Crystal & Method & Remark & Result \\
\hline
Pb on amorphous HfO2 & r²SCAN & a learned potential made the glass & vacuum work function of the electrode cleaved from the insulator 3.845 eV; unrelaxed work of separation 0.238 J/m² \\
crystalline tungsten/amorphous hafnium oxide gate stack, with 7 interfacial O atoms per nm² & r²SCAN & a learned potential made the glass & vacuum work function of the electrode cleaved from the insulator 5.602 eV; unrelaxed work of separation 2.536 J/m² \\
crystalline Pt3Al on amorphous ZrO2 with 7 O/nm² between them & r²SCAN & a learned potential made the glass & vacuum work function of the electrode cleaved from the insulator 5.792 eV; unrelaxed work of separation 3.178 J/m² \\
crystalline tantalum carbide/amorphous hafnium oxide gate stack, with 4.5 interfacial O atoms per nm² & r²SCAN & a learned potential made the glass & vacuum work function of the electrode cleaved from the insulator 6.834 eV \\
Fe$_3$Ru/amorphous hafnium oxide gate stack & r²SCAN & a learned potential made the glass & vacuum work function of the electrode cleaved from the insulator 4.245 eV; unrelaxed work of separation 2.221 J/m² \\
crystalline RuW/amorphous hafnium oxide gate stack, with 7 interfacial O atoms per nm² & r²SCAN & a learned potential made the glass & vacuum work function of the electrode cleaved from the insulator 5.599 eV; unrelaxed work of separation 1.920 J/m² \\
crystalline Mo3Ru on amorphous Al2O3 with 7 O/nm² between them & r²SCAN & a learned potential made the glass & vacuum work function of the electrode cleaved from the insulator 5.475 eV; unrelaxed work of separation 2.305 J/m² \\
largely disordered CdRe/amorphous alumina gate stack, with 4.5 interfacial O atoms per nm² & r²SCAN & a learned potential made the glass & vacuum work function of the electrode cleaved from the insulator 4.648 eV \\
Sn$_3$Mo/amorphous alumina gate stack & r²SCAN & a learned potential made the glass & vacuum work function of the electrode cleaved from the insulator 4.270 eV; unrelaxed work of separation 0.400 J/m² \\
Y$_3$Pt/amorphous hafnium oxide gate stack & r²SCAN & a learned potential made the glass & vacuum work function of the electrode cleaved from the insulator 3.042 eV \\
crystalline Nb$_3$HfC$_4$/amorphous alumina gate stack, with 4.5 interfacial O atoms per nm² & r²SCAN & a learned potential made the glass & vacuum work function of the electrode cleaved from the insulator 4.805 eV \\
largely disordered CdNi on amorphous HfSiO4 with 7 O/nm² between them & r²SCAN & a learned potential made the glass & vacuum work function of the electrode cleaved from the insulator 4.471 eV \\
crystalline ScZrN2 on amorphous HfO2 with 4.5 O/nm² between them & r²SCAN & a learned potential made the glass & vacuum work function of the electrode cleaved from the insulator 5.295 eV \\
largely disordered NiZr/amorphous hafnium oxide gate stack, with 4.5 interfacial O atoms per nm² & r²SCAN & a learned potential made the glass & vacuum work function of the electrode cleaved from the insulator 3.953 eV \\
crystalline iridium/amorphous alumina gate stack, with 7 interfacial O atoms per nm² & r²SCAN & a learned potential made the glass & vacuum work function of the electrode cleaved from the insulator 6.492 eV; unrelaxed work of separation 1.608 J/m² \\
crystalline NbTc on amorphous HfO2 with 7 O/nm² between them & r²SCAN & a learned potential made the glass & vacuum work function of the electrode cleaved from the insulator 5.029 eV; unrelaxed work of separation 3.305 J/m² \\
Cd$_3$Zn/amorphous alumina gate stack & r²SCAN & a learned potential made the glass & vacuum work function of the electrode cleaved from the insulator 3.843 eV; unrelaxed work of separation 0.517 J/m² \\
Sr3Nb on amorphous HfO2 & r²SCAN & a learned potential made the glass & vacuum work function of the electrode cleaved from the insulator 2.646 eV \\
largely disordered AgHf on amorphous ZrO2 with 4.5 O/nm² between them & r²SCAN & a learned potential made the glass & vacuum work function of the electrode cleaved from the insulator 4.206 eV \\
crystalline Ti$_3$HfC$_4$/amorphous hafnium silicate gate stack, with 7 interfacial O atoms per nm² & r²SCAN & a learned potential made the glass & vacuum work function of the electrode cleaved from the insulator 4.889 eV \\
crystalline ScTaN2 on amorphous Al2O3 with 7 O/nm² between them & r²SCAN & a learned potential made the glass & vacuum work function of the electrode cleaved from the insulator 4.317 eV \\
iridium trisilicide/amorphous zirconia gate stack & r²SCAN & a learned potential made the glass & vacuum work function of the electrode cleaved from the insulator 4.670 eV; unrelaxed work of separation 2.202 J/m² \\
largely disordered IrZr/amorphous zirconia gate stack, with 7 interfacial O atoms per nm² & r²SCAN & a learned potential made the glass & vacuum work function of the electrode cleaved from the insulator 4.273 eV \\
largely disordered CdIr/amorphous alumina gate stack, with 4.5 interfacial O atoms per nm² & r²SCAN & a learned potential made the glass & vacuum work function of the electrode cleaved from the insulator 4.758 eV \\
crystalline Nb$_3$YC$_4$/amorphous hafnium silicate gate stack, with 7 interfacial O atoms per nm² & r²SCAN & a learned potential made the glass & vacuum work function of the electrode cleaved from the insulator 4.247 eV \\
Ti$_3$Ba/amorphous hafnium oxide gate stack & r²SCAN & a learned potential made the glass & vacuum work function of the electrode cleaved from the insulator 2.431 eV; unrelaxed work of separation 2.379 J/m² \\
crystalline Zr$_3$ScN$_4$/amorphous zirconia gate stack, with 4.5 interfacial O atoms per nm² & r²SCAN & a learned potential made the glass & vacuum work function of the electrode cleaved from the insulator 5.345 eV \\
W$_3$Nb/amorphous zirconia gate stack & r²SCAN & a learned potential made the glass & vacuum work function of the electrode cleaved from the insulator 4.107 eV; unrelaxed work of separation 3.411 J/m² \\
MgNi/amorphous hafnium oxide gate stack & r²SCAN & a learned potential made the glass & vacuum work function of the electrode cleaved from the insulator 3.428 eV; unrelaxed work of separation 2.007 J/m² \\
crystalline Ir$_3$Ta/amorphous alumina gate stack & r²SCAN & a learned potential made the glass & vacuum work function of the electrode cleaved from the insulator 4.689 eV; unrelaxed work of separation 2.768 J/m² \\
crystalline Zr$_3$AlC$_4$/amorphous alumina gate stack, with 2 interfacial O atoms per nm² & r²SCAN & a learned potential made the glass & vacuum work function of the electrode cleaved from the insulator 4.245 eV; unrelaxed work of separation 2.967 J/m² \\
Ni3Al on amorphous HfSiO4 & r²SCAN & a learned potential made the glass & vacuum work function of the electrode cleaved from the insulator 4.327 eV; unrelaxed work of separation 1.201 J/m² \\